Calculated properties

We ran DFT-r2SCAN on CaFe2O4-type SrIn<sub>2</sub>O<sub>4</sub> and found that its specific heat c<sub>v</sub> at 298 K is 0.378 kJ/(kg K). When tetragonal ZnInAlS<sub>4</sub> (space group I-4, No. 82) is calculated with DFT-r2SCAN, the single-crystal elastic constant C11 is 63.8 GPa, the single-crystal elastic constant C12 is 31.2 GPa, the single-crystal elastic constant C13 is 37.6 GPa, the single-crystal elastic constant C33 is 65.1 GPa, the single-crystal elastic constant C44 is 36.9 GPa and the single-crystal elastic constant C66 is 33.3 GPa. We ran HSE06 with spin–orbit coupling on n-type conduction in rhombohedral NaScS<sub>2</sub> (space group R-3m, No. 166) and found that its absolute Seebeck coefficient S(T = 900 K) at doping level N = 1e+18 cm⁻³ is -714 uV/K, its absolute Seebeck coefficient S(T = 900 K) at doping level N = 1e+19 cm⁻³ is -516 uV/K, its absolute Seebeck coefficient S(T = 900 K) at doping level N = 1e+20 cm⁻³ is -320 uV/K and its absolute Seebeck coefficient S(T = 900 K) at doping level N = 1e+21 cm⁻³ is -144 uV/K. We ran DFT-HSE06 on LiNbO2 (space group P63/mmc) and found that its ε<sub>inf</sub> is 8.16, its refractive index n is 2.86, its double refraction is 1.354, its reflectivity below the band gap is 0.232 and its electronic part of the polarisability (α<sub>el</sub>) is 6.41 Å³ per formula unit. We ran DFT-r2SCAN on orthorhombic Ba<sub>2</sub>In<sub>2</sub>O<sub>5</sub> (space group Pmm2, No. 25) (remark: signs depend on the cell's orientation) and found that its piezoelectric stress constant (e<sub>15</sub>) is 0.32 C m⁻², its piezoelectric stress constant (e<sub>24</sub>) is -0.52 C m⁻², its piezoelectric stress constant (e<sub>31</sub>) is 0.24 C m⁻², its piezoelectric stress constant (e<sub>32</sub>) is -0.71 C m⁻² and its piezoelectric stress constant (e<sub>33</sub>) is 0.33 C m⁻². We ran r2SCAN+U on K2NiF4-type SrLaCoO<sub>4</sub> (space group I4mm, No. 107) (temperature: 600 K) and found that its 3rd-order/2nd-order force ratio in percent for thermal displacements with classical statistics is 21, its four-phonon percentage of the total scattering rate of heat-carrying phonons is 10 and its percentage of κ<sub>lat</sub> carried by phonon coherences is 13. When Al5O3N3 (space group Pmm2) (at 300 K) is calculated with DFT-r2SCAN, the phonon thermal conductivity in the a direction inside one 100 nm grain is 69 W m⁻¹ K⁻¹, the intragranular κ<sub>lat</sub> along the b axis (grain size 100 nm) is 16 W m⁻¹ K⁻¹ and the intragrain lattice thermal conductivity along c for a grain size of 100 nm is 27 W m⁻¹ K⁻¹. We ran DFT-r2SCAN on tetragonal Hf<sub>2</sub>ZrNi<sub>4</sub>Bi<sub>4</sub> (space group I-42m, No. 121) and found that its maximum e<sub>33</sub> over all directions is 0.14 C m⁻², its maximum longitudinal piezoelectric strain coefficient is 1.2 pC/N, its maximum shear piezoelectric coefficient d is 2.3 pC/N, its absolute value of the hydrostatic piezoelectric charge coefficient is 0.0 pC/N, its highest longitudinal piezoelectric coefficient g is 5.6 mV m/N and its max. coupling kt² is 0.0 %.